HSE run on Fe5Co3 (space group Im-3m) finished: calculated band gap = 0.0 eV
r²SCAN run on Na2MnGeO4 (space group Pc), Mn-site Fe (Fe_Mn), 1 in 4 finished: substitution energy = 1.5 eV